Simulation summary

According to r²SCAN, MnCN₂ [R3̄m] has a V/N of 11.4 Å3/atom.

At the r²SCAN level, CdAs2 [I4122] shows a crystal density of 5.71 g/cm^3, an E_compound − E_competing phases of -31 meV atom⁻¹ and a cohesive energy per atom of 2.42 eV/atom. Experimentally, it has a density of 5.64 g/cm³ (tetragonal).

According to r²SCAN, AgCuSe [Cmcm] has a calculated band-gap energy of 0.86 eV.

At the r²SCAN level, Yb₄Mg₃Ga [Im3̄m] shows a heat of formation of -0.22 eV/atom.

At the r2SCAN+rVV10 level, KNp₂Se₆ [Immm] shows a heat of formation of -1.40 eV/atom.

According to r²SCAN, CeNi3Si2 [Cmmm] has a crystal density of 7.44 g/cm^3, an E_compound − E_competing phases of 58 meV atom⁻¹, a cohesive energy per atom of 5.21 eV/atom and a Fermi-level density of states of 0.77 per eV per atom.

According to PBE, ZrBe₂ [Fd3̄m] has a K_0 of 110 GPa.

According to r2SCAN+rVV10, BiSeBr [Pnma] has a K_0 of 22 GPa.

At the PBEsol+DMFT at 600 K, paramagnetic level, LuCrO₃ [Pnma] (double counting: following, kelvin: 600) shows a paramagnetic DMFT band gap of 2.4 eV, a maximum persistent local magnetic moment along one axis in the paramagnetic state (DMFT) of 2.9 Bohr magnetons and a largest equal-time local moment along one axis in DMFT of 3.04 Bohr magnetons.

At the r²SCAN level, PdPb₂Bi [Cmce] (spin polarisation off) shows a calculated band-gap energy of 0.00 eV.

At the r2SCAN+rVV10 level, RbCuZrSe3 [Cmcm] shows a V/N of 24.9 Å3/atom.

According to r²SCAN, ScTaBe₂B₂ [P3̄m1] has a heat of formation of -0.54 eV/atom.

According to r²SCAN, Lu2Au [Pnma] has a net spin moment of 0.00 μB/atom.

According to PBE, cubic perovskite CsSnCl₃ has a crystal density of 3.33 g/cm^3, an E_compound − E_competing phases of 6 meV atom⁻¹ and a cohesive energy per atom of 3.13 eV/atom. In experiments on CsSnCl3 (monoclinic, P21/c), the density is 3.45 g/cm³ (single crystal, directly measured density).

According to r2SCAN+U, KCoVSiO6 [C2] (remark: the magnetic order is undecided) has a net spin moment of 0.30 μB/atom.

According to PBE, LiMnCrF₆ [R3] has a net spin moment of 0.00 μB/atom. Experimentally, LiMnCrF6 (phase not stated) has a saturation moment per atom of 0.456 μB (4.2 K).

According to r²SCAN, MnTiN₂ [P6₃mc] has a net spin moment of 0.00 μB/atom.

According to G0W0 with spin-orbit coupling, CaHfO₃ [Imma] has a calculated band-gap energy of 6.37 eV.

According to r2SCAN+rVV10, anti-Ruddlesden-Popper Ca₄P₂O has a shear elastic modulus of 50 GPa and a Young's modulus of elasticity of 120 GPa.

At the an independent-particle absorption spectrum (r2SCAN+rVV10, shifted to G0W0's gap) level, Rb₂O₂ [Immm] (gap: G0W0, wavelength: 589, thickness: 500) shows a reciprocal dispersive power of 50.3.

According to r2SCAN+rVV10, Cs2LaAuCl6 [Fm-3m] has a heat of formation of -2.06 eV/atom.

At the r2SCAN+U level, V₂O₃F₄ [P1] shows a heat of formation of -2.57 eV/atom.

According to r²SCAN, the (1 1 0) surface of HfZn [Pm3̄m] has a WF of 4.30 eV.

According to r2SCAN+U, YVO4 [I41/amd] has a calculated minimum direct energy gap of 3.37 eV. When it is measured, the band gap is 3.7 eV (host lattice of activated phosphor).